First-principles data

Formula & Symmetry & Functional & Formation energy per atom [eV/atom] \\
\hline
RaCd₂Sb₂ & P-3m1 & r²SCAN & -0.64 \\